Calculated properties

We ran DFT-PBEsol on Fe2Rh6AlGa3 [I4mm] and found that its E$_{mix}$ (ref. FeRh$_{3}$Al$_{2}$ and FeRh$_{3}$Ga$_{2}$, both P4/mmm) is -0.238 meV per atom, its Poisson's ratio (Voigt–Reuss–Hill average) is 0.329, its polycrystalline P-wave velocity is 5.707 km/s, its polycrystalline transverse sound velocity is 2.880 km/s and its θ$_{D}$ from elastic constants is 406.9 K.